DFT results

DD-RSH-CAM run on luzonite Ga3AlAs4 [P-43m], interstitial Co, an ordered alloy finished: nearest-neighbour distance d_NN of Co (neighbour: As), charge +2 = 2.51 Å, nearest-neighbour distance d_NN of Co (neighbour: Al), charge +1 = 2.56 Å